Computed values

BaPb3V4O12 (R-3, No. 148) | PBE+U | enthalpy of formation: -2.27 eV/atom
InGaAl2PAs3 (Amm2) | DFT (PBEsol) | enthalpy of formation: -0.33 eV/atom
beta-tin-type InSb (I-4m2, No. 119), (001) biaxial strain, ε = +1.6% | DFT (r2SCAN) | density of states within about 0.2 eV of the Fermi energy: 0.402 states/eV per atom | average band velocity magnitude at EF: 12.26 10⁵ m/s | avg. in-plane stress (+ = tension): 1.904 GPa
Sr5V2Mn3O15 (P1) | DFT (r2SCAN) | maximum spin magnetic moment on a single atom: 2.760 Bohr magnetons
NbMoCo6 (P-6m2) | r2SCAN+rVV10 (remark: doubtful: it includes the strain energy of another functional's geometry) | enthalpy of formation: 0.04 eV/atom
Co3PdNi3 (R3, No. 146) | EAM (force field) | lowest zone-centre optic mode frequency (negative when imaginary): 137.0 cm^-1
GeSi2 (Imm2), at 1 GPa | PET-OMAD-S (machine-learned potential) | lowest zone-centre optic mode frequency (negative when imaginary): 94.82 cm^-1
Cu2InGaO4 (P-3m1, No. 164) | PBE0 | calculated band gap Eg: 2.43 eV
In3AlP2As2 (Pmm2, No. 25), Pmm2-type ordering | DFT (r2SCAN) | calculated band gap Eg: 1.03 eV
Hg2InVAs4 (I-4, No. 82), fixed Cd2InVAs4 cell | DFT (PBE) | mean nearest-neighbour distance: 2.491 Å | average distance from the Hg site to its 4 nearest neighbors: 2.704 Å
pyrochlore Y2Mn2O7, (001) biaxial strain, ε = +1.5% | SCAN | maximum spin magnetic moment on a single atom: 2.805 Bohr magnetons
cubic SrTiO3 (Pm-3m), at 12 GPa | DFT (PBE) (remark: doubtful) | static εr: 243.0; vs expt.: SrTiO3 (cubic, Pm-3m) at ambient pressure: static permittivity 310